First-principles data

TaOI2Br in C2/m by the Bethe-Salpeter equation for an X-ray absorption spectrum (on r2SCAN's bands) -> σ_abs at the first O K-edge XAS peak (BSE) 3.01 Mb
SbNOF6 in P1 by the Bethe-Salpeter equation for an X-ray absorption spectrum (on r2SCAN's bands) -> σ_abs at the first O K-edge XAS peak (BSE) 9.79 Mb
Lu3Ga5O12 garnet by the Bethe-Salpeter equation for an X-ray absorption spectrum (on r2SCAN's bands) -> σ_abs at the first O K-edge XAS peak (BSE) 1.64 Mb
TiN2O2F6 in P-3m1, trigonal by the Bethe-Salpeter equation for an X-ray absorption spectrum (on r2SCAN's bands) -> σ_abs at the first O K-edge XAS peak (BSE) 9.79 Mb
Be2NOF5 in P2_12_12_1, orthorhombic, element: O by the Bethe-Salpeter equation for an X-ray absorption spectrum (on r2SCAN's bands) -> σ_abs at the first O K-edge XAS peak (BSE) 8.75 Mb
Ca2O2F2 in C2/m, monoclinic by the Bethe-Salpeter equation for an X-ray absorption spectrum (on r2SCAN's bands) -> σ_abs at the first O K-edge XAS peak (BSE) 5.50 Mb
Ga3OCl4 in P-1, element: O by the Bethe-Salpeter equation for an X-ray absorption spectrum (on r2SCAN's bands) -> σ_abs at the first O K-edge XAS peak (BSE) 3.10 Mb
nitrosonium tetrafluoroborate in Pnma, orthorhombic by the Bethe-Salpeter equation for an X-ray absorption spectrum (on r2SCAN's bands) -> σ_abs at the first O K-edge XAS peak (BSE) 9.52 Mb
CaCuOI2 in P-3m1 by the Bethe-Salpeter equation for an X-ray absorption spectrum (on r2SCAN's bands) -> σ_abs at the first O K-edge XAS peak (BSE) 5.36 Mb
Bi2OI4 in P-1, triclinic, element: O by the Bethe-Salpeter equation for an X-ray absorption spectrum (on r2SCAN's bands) -> σ_abs at the first O K-edge XAS peak (BSE) 2.82 Mb
Ga2OF4 in P-1 by the Bethe-Salpeter equation for an X-ray absorption spectrum (on r2SCAN's bands) -> σ_abs at the first O K-edge XAS peak (BSE) 1.97 Mb
CsNaY2InO2F9 in Amm2, orthorhombic by the Bethe-Salpeter equation for an X-ray absorption spectrum (on r2SCAN's bands) -> σ_abs at the first O K-edge XAS peak (BSE) 6.07 Mb